[DFT (r2SCAN)] Mo8Cr (No. 139): lattice constant a = 9.357 Å, lattice constant c = 3.125 Å, density = 9.950 g/cm³, mean distance to the nearest neighbour = 2.679 Å, shortest distance between two atoms = 2.669 Å
[MS-B86bl] Fe2RhAu (No. 139), (100) face, 3.8 Å film (remark: doubtful: it includes the strain energy of another functional's geometry): surface energy = 1.96 J/m2
[DFT (r2SCAN)] Sr2Au3Bi (No. 69), neutral Au monovacancy (site 2 of 2), 36-atom cell: density of states within about 0.4 eV of the Fermi level = 0.265 states/eV per atom
[SG4] ordered In0.75Ga0.25P (No. 160), Se dopant on a P site (site 4 of 8), 1 in 24 (remark: doubtful: it includes the strain energy of another functional's geometry): substitution energy = 0.20 eV
[DFT (r2SCAN)] TaMoCo4Pt2 (No. 38), neutral Ta antisite on the Pt site (site 1 of 2), 32-atom cell: mean outward shift of the defect site's first shell of neighbours = 0.016 Å, largest shift of a host atom = 0.093 Å
[DFT (r2SCAN)] Ti2Mo3 (No. 12), (100) face, 6.3 Å film: work function = 3.38 eV
[DFT (PBEsol)] ZrPd2Si2 (No. 36), (010) face, 5.6 Å film: density of states within about 0.2 eV of the Fermi level = 0.557 states/eV per atom
[DFT (r2SCAN)] RuGeSi (No. 129), (001) face, 10.7 Å film: surface energy = 1.15 J/m2
[DFT-LDA] NiSn3 (P63/m), (0001) surface, 7.9 Å film: calculated band gap = 0.00 eV
[vdW-DF-cx] Ga4Al2AsSb5 (No. 156), Bi dopant on a Sb site (site 3 of 5), 1 in 20: calculated gap between filled and empty levels = 0.000 eV
[DFT (PBEsol)] Pd2Ni6N, (111) film, about 8 Å thick (on the ordered crystal's own axes): work function = 5.28 eV
[DFT (r2SCAN)] U2Ir2Sn (No. 127) (remark: doubtful): formation energy = -0.65 eV/atom
[DFT (r2SCAN)] InGa4Sb5 (Imm2) (remark: doubtful: the gap is so narrow that the bands may be inverted): mean electron effective mass = 0.02 m_e
[optB88-vdW] CaMg5Ag2 (No. 71), (010) face, 8.7 Å film: work function = 3.24 eV
[HISS] Pt3SSe2Te3 (No. 8), neutral Se monovacancy (site 2 of 2), 27-atom cell: density of states within about 0.4 eV of the Fermi level = 0.184 states/eV per atom
[WC] TaZn8 (No. 139), (100) face, 8.2 Å film (remark: doubtful: it includes the strain energy of another functional's geometry): surface energy = 1.54 J/m2